LaMgGaTe4 [I222]
functional: DD-r²SCANH with spin-orbit coupling
DD-r2SCANH minimum direct gap minus fundamental gap: 0.33 eV

Al2Si2O7 [C2/m]
functional: DD-r²SCANH
DD-r2SCANH minimum direct gap minus fundamental gap: 0.00 eV

AlPO4 [C2/m]
functional: DD-r²SCANH
DD-r2SCANH minimum direct gap minus fundamental gap: 0.00 eV